Calculated properties

The reaction C3H9Si* + H2 → C3H10Si + H* at a full inhibitor layer of (dimethylamino)trimethylsilane (bound by SiMe3(NMe2) + H* → SiC3H9* + C2H7N; 3.4 per nm²) on amorphous TiO2 with 4.1 OH/nm² (supercell area of 1.46 nm²) was studied in r2SCAN+rVV10 (remark: this method missed its lab check on layers' densities and losses; one patch of a glass that a learned potential made), where its activation barrier relative to the adsorbed state equals 2.19 eV, its transition-state energy referenced to the reactants at infinite separation equals 2.10 eV, its energy change of reaction from isolated reactants to adsorbed products equals 0.76 eV, its net reaction energy with reactants and products at infinite separation equals 1.06 eV and its by-product desorption energy equals 0.30 eV.
C on Si's site next to interstitial H in diamond cubic Si [Fd-3m] (net spin 1 μB at charge 0 and 0 μB at charge -1) was studied in HISS (remark: such values missed their lab check), where its vertical optical transition energy for electron ionization at q = -1 equals 0.15 eV and its Eem^vert (h⁺ capture, initial q = -1) equals 1.27 eV.
Within rev-vdW-DF2, the reaction H2O* + O* → 2 OH* on Mo/Si-terminated tetragonal MoSi2(110) is found to have an O-H bond length in the transition state (breaking bond) of 1.30 Å, a H-O bond length in the transition state (forming bond) of 1.16 Å, a transition-state imaginary-mode wavenumber with immobile slab atoms, sign dropped of 689 cm⁻¹, a net QTAIM charge on the adsorbate in the transition state of -1.40 e and a ZPE correction to Ea,fwd of -0.09 eV.
Within binary-encounter-Bethe (BEB) theory on Hartree-Fock orbitals with an ωB97M-V threshold, gaseous Bi(OMe)2 (name: dimethoxobismuth) (remark: not checked against measurements) is found to have a total cross section for ionization by electron impact at 8 eV of 0.0604 Å², a total cross section for ionization by electron impact at 10 eV of 0.427 Å², a total cross section for ionization by electron impact at 12 eV of 0.867 Å², a total cross section for ionization by electron impact at 15 eV of 2.13 Å², a total cross section for ionization by electron impact at 20 eV of 4.68 Å² and a total cross section for ionization by electron impact at 30 eV of 8.66 Å².